Calculated properties

Q: What does r2SCAN+rVV10 give for In2TaNb2S6 (R32)?
A: The bulk modulus is 38 GPa.

Task: estimate the r2SCAN+rVV10 result for orthorhombic Ga2Se2S (Imm2, orthorhombic).
Answer: bulk modulus 38 GPa